α-aluminum oxide, Fe_Al center, -1 charge state, S = 2, near-C1 symmetry by PBEsol on HSE06 geometries => net spin on all the Al atoms 0.03 electrons, net spin on all the Fe atoms 3.52 electrons, net spin on all the O atoms 0.45 electrons